Computed values

NiAg2Cu4 (space group R3m), (11-20) surface, 5.3 Å film | r2SCAN | mean NN distance: 2.463 Å | distance between the top and bottom atomic planes of the slab: 4.511 Å | minimum nearest-neighbour distance: 2.315 Å
TiNbSi4 (space group C2/m), (001) surface, film 7.2 angstroms in thickness | r2SCAN | mean NN distance: 2.457 Å | distance between the top and bottom atomic planes of the slab: 5.599 Å | minimum nearest-neighbour distance: 2.318 Å
RbScTe2 (space group R-3m), (11-20) surface, film 8.5 angstroms in thickness | HSE06 | mean NN distance: 3.031 Å | distance between the top and bottom atomic planes of the slab: 7.260 Å | minimum nearest-neighbour distance: 2.776 Å
LaYSbO2 (space group I4mm), (100) surface, film 7.8 angstroms in thickness | r2SCAN | mean NN distance: 2.346 Å | distance between the top and bottom atomic planes of the slab: 5.993 Å | minimum nearest-neighbour distance: 2.100 Å
Mg5Pd4In4 (space group I4/m), (110) surface, film 8.6 angstroms in thickness | r2SCAN | mean NN distance: 2.698 Å | distance between the top and bottom atomic planes of the slab: 8.214 Å | minimum nearest-neighbour distance: 2.675 Å
PdAuIn2 (space group P4/mmm), (110) surface, film 9.4 angstroms in thickness | r2SCAN | mean NN distance: 2.827 Å | distance between the top and bottom atomic planes of the slab: 7.398 Å | minimum nearest-neighbour distance: 2.714 Å
Ta3Pt4 (space group I4/mmm), (110) surface, 7.1 Å film | r2SCAN | mean NN distance: 2.651 Å | distance between the top and bottom atomic planes of the slab: 4.785 Å | minimum nearest-neighbour distance: 2.584 Å
Ba2Sr8Mg (space group C2/m), (001) surface, film 8.7 angstroms in thickness | r2SCAN | mean NN distance: 3.904 Å | distance between the top and bottom atomic planes of the slab: 7.388 Å | minimum nearest-neighbour distance: 3.719 Å
MgOsO4, thin (010)-oriented layer, thickness ≈ 13 Å, indexed as {110} in the underlying tetragonal cell, Se substituted for the outermost O | PBEsol | mean NN distance: 1.952 Å | distance between the outermost atomic planes: 13.97 Å | nearest-neighbour distance from a substitution site to the rest of the slab: 2.419 Å
NbW2Mo (space group Fm-3m), (110) surface, 4.5 Å film | r2SCAN | mean NN distance: 2.607 Å | distance between the top and bottom atomic planes of the slab: 2.432 Å | minimum nearest-neighbour distance: 2.580 Å
silicon(II) sulfide (SiS) (space group Cmc21), two-dimensional structure, 4-layer slab | r2SCAN+D3(BJ) | mean NN distance: 2.151 Å | distance between the outermost atomic planes: 24.44 Å | avg. interlayer spacing: 6.795 Å
Mg3MnO4 (space group I4/mmm), (100) surface, film 6.4 angstroms in thickness | HSE06 (remark: not the ground state) | mean NN distance: 2.097 Å | distance between the top and bottom atomic planes of the slab: 4.391 Å | minimum nearest-neighbour distance: 2.071 Å
Sn3Si6C (space group Imm2), (100) surface, film 7.8 angstroms in thickness | r2SCAN | mean NN distance: 2.304 Å | distance between the top and bottom atomic planes of the slab: 8.799 Å | minimum nearest-neighbour distance: 1.797 Å
HfPd2P2 (space group P-3m1), (11-20) surface, 7.8 Å film | r2SCAN | mean NN distance: 2.387 Å | distance between the top and bottom atomic planes of the slab: 5.965 Å | minimum nearest-neighbour distance: 2.303 Å
Hf2O (space group Pnnm), (001) surface, film 7.9 angstroms in thickness | r2SCAN | mean NN distance: 2.177 Å | distance between the top and bottom atomic planes of the slab: 6.075 Å | minimum nearest-neighbour distance: 2.117 Å
FeSeS (space group P213), (001) surface, film 8.3 angstroms in thickness | HSE06 | mean NN distance: 2.242 Å | distance between the top and bottom atomic planes of the slab: 7.035 Å | minimum nearest-neighbour distance: 2.217 Å
Mg2CdS3 (space group Fdd2), (010) surface, film 6.0 angstroms in thickness | HSE06 | mean NN distance: 2.400 Å | distance between the top and bottom atomic planes of the slab: 4.165 Å | minimum nearest-neighbour distance: 2.362 Å
HfCuSi2 (space group P4/nmm), (100) surface, film 3.7 angstroms in thickness | r2SCAN | mean NN distance: 2.398 Å | distance between the top and bottom atomic planes of the slab: 2.384 Å | minimum nearest-neighbour distance: 2.283 Å
TiIr (space group Cmcm), (010) surface, film 8.2 angstroms in thickness | r2SCAN | mean NN distance: 2.638 Å | distance between the top and bottom atomic planes of the slab: 6.539 Å | minimum nearest-neighbour distance: 2.546 Å
Au2AgZn (space group P4/mmm), (110) surface, film 6.3 angstroms in thickness | r2SCAN | mean NN distance: 2.704 Å | distance between the top and bottom atomic planes of the slab: 4.532 Å | minimum nearest-neighbour distance: 2.619 Å
ZnWO4, (001) film, about 8 Å thick ({101} on the underlying tetragonal axes), with Se for the outermost O | PBEsol | mean NN distance: 2.001 Å | distance between the outermost atomic planes: 8.642 Å | nearest-neighbour distance from a substitution site to the rest of the slab: 2.347 Å
Mg4Pd5Cu (space group P4/mmm), (110) surface, film 8.9 angstroms in thickness | r2SCAN | mean NN distance: 2.645 Å | distance between the top and bottom atomic planes of the slab: 7.046 Å | minimum nearest-neighbour distance: 2.578 Å
RhPt2 (space group I41/amd), (001) surface, film 11.6 angstroms in thickness | r2SCAN | mean NN distance: 2.719 Å | distance between the top and bottom atomic planes of the slab: 9.679 Å | minimum nearest-neighbour distance: 2.705 Å
Rb2BaSn2Se4 (space group C2/m), (100) surface, film 8.1 angstroms in thickness | r2SCAN | mean NN distance: 2.986 Å | distance between the top and bottom atomic planes of the slab: 6.614 Å | minimum nearest-neighbour distance: 2.734 Å
Au8Ag (space group I4/mmm), (110) surface, film 18.3 angstroms in thickness | r2SCAN | mean NN distance: 2.890 Å | distance between the top and bottom atomic planes of the slab: 16.39 Å | minimum nearest-neighbour distance: 2.870 Å
Ba2Sc2Sb2P (space group I4/mmm), (100) surface, 9.8 Å film | r2SCAN | mean NN distance: 2.834 Å | distance between the top and bottom atomic planes of the slab: 8.636 Å | minimum nearest-neighbour distance: 2.454 Å
wurtzite AlAs (space group P63mc), (11-20) surface, 18.0 Å film | r2SCAN | mean NN distance: 2.438 Å | distance between the top and bottom atomic planes of the slab: 16.41 Å | minimum nearest-neighbour distance: 2.392 Å
Zr3Pd2Al (space group P4/mmm), (101) surface, film 11.7 angstroms in thickness | PBEsol | mean NN distance: 2.804 Å | distance between the top and bottom atomic planes of the slab: 11.13 Å | minimum nearest-neighbour distance: 2.757 Å
MgMnAu2 (space group P4/mmm), (110) surface, film 9.1 angstroms in thickness | PBEsol | mean NN distance: 2.720 Å | distance between the top and bottom atomic planes of the slab: 7.006 Å | minimum nearest-neighbour distance: 2.673 Å
MgHg2Zn2Te5 (space group I-4m2), (100) surface, 4.5 Å film | HSE06 | mean NN distance: 2.657 Å | distance between the top and bottom atomic planes of the slab: 3.162 Å | minimum nearest-neighbour distance: 2.573 Å
In3GaPSb3 (space group R3m), (11-20) surface, 11.1 Å film | r2SCAN | mean NN distance: 2.654 Å | distance between the top and bottom atomic planes of the slab: 9.892 Å | minimum nearest-neighbour distance: 2.514 Å
SrMoNiP2 (space group I-4m2), (100) surface, film 3.9 angstroms in thickness | PBEsol | mean NN distance: 2.384 Å | distance between the top and bottom atomic planes of the slab: 4.105 Å | minimum nearest-neighbour distance: 2.183 Å